Computed values

* TiAl (space group P4/mmm), L10 structure, in uniaxial strain normal to (001), lateral lattice held: DFT (r2SCAN) (remark: run without spin, though a magnetic state lies lower at the highest stress; past the first instability in r2SCAN) separation of the titanium–aluminum neighbours most extended by the load at 24% applied tensile strain 3.208 angstrom, separation of the titanium–aluminum neighbours most extended by the load at 27% applied tensile strain 3.256 angstrom, separation of the titanium–aluminum neighbours most extended by the load at 30% applied tensile strain 3.305 angstrom, separation of the titanium–aluminum neighbours most extended by the load at 33% applied tensile strain 3.354 angstrom, separation of the titanium–aluminum neighbours most extended by the load at 36% applied tensile strain 3.403 angstrom, separation of the titanium–aluminum neighbours most extended by the load at 39% applied tensile strain 3.453 angstrom